Calculations on ordered Na0.5Li0.5FeF3 in Amm2 (-0.5% uniaxial strain parallel to [100]) with DFT-PBEsol yield a largest spin moment on one atom of 3.642 μB, an energy relative to the unstrained cell of 0.125 meV/atom and a uniaxial stress, positive in tension of -0.504 GPa. With PET-OMat-S (machine-learned potential), we obtain for rock-salt indium monotelluride (under 1 GPa pressure) (remark: without LO-TO splitting) a top optical phonon of 73 cm-1. With DFT-PBE, we obtain for CuAu-ordered GaAlAs2 in P-4m2 (-2% biaxial strain in the (001) plane) an energy relative to the unstrained cell of 6.715 meV/atom and a mean in-plane stress, positive in tension of -2.290 GPa. Calculations on Hf2ZrGeO8 in Cmmm with DFT-PBEsol yield a volume of 12 Å³/atom. Calculations on 2H-gold (+1.6% biaxial strain parallel to (11-20), zero out-of-plane strain) with DFT-PBE yield a mean distance to the nearest neighbour of 2.921 Å, a shortest distance from Au to its first shell of neighbours of 2.921 Å and a longest distance from Au to its first shell of neighbours of 3.008 Å. Calculations on ordered Sc0.8In0.2N in C2/m (-1.5% uniaxial strain parallel to [010]) with r2SCANh yield a theoretical band gap of 1.7 eV. Calculations on Co3Pt2Cu3 in P4mm (-3% biaxial strain in the (001) plane, other dimensions held) with DFT-r2SCAN yield a density of states within about 0.2 eV of the Fermi level of 0.635 states/eV per atom, a spin polarisation near the Fermi level of -57.09 % and a largest spin moment on one atom of 1.995 μB. With GFN1-xTB (tight binding), we obtain for 2H-WSSe in P63mc a volume of 18 Å³/atom.